Q: What does PBE give for ordered Ti0.5Zr0.5C (#166)?
A: The resistivity times mean free path, ρλ (in the basal plane) is 28.73 10⁻¹⁶ Ω m² and the resistivity times mean free path, ρλ (along c) is 23.19 10⁻¹⁶ Ω m².

Q: What does PBE give for a free-standing 2D crystal of manganese(II) bromide (cell parameters taken from MnCl2) (remark: without LO-TO splitting)?
A: The top optical phonon is 244 cm-1.